First-principles data

Compound  Case  Functional  Remark  Hf 4f7/2 chemical shift referenced to the substrate's own Hf 4f7/2 line [eV]
fluorinated m-HfO2(001) with 7.6 bridging F/nm²  surface Hf atom (bonded to 4 O and 2 F, and to O of the adsorbate; 1.0 Å below the adsorbate-free surface's top heavy atom; one of 2 alike) beside reacted Si(OEt)4 (split into C6H15O3Si (on Hf and O) and C2H5O (on Hf)), adsorbate coverage of 0.95 per nm²  PBEsol ΔSCF on r2SCAN+rVV10 geometries  its lab check passed, but had no case like this; one of several forms of this termination; the surface is metastable, as it has a lower form; other products may be lower; less sure for a transition metal in a compound  0.20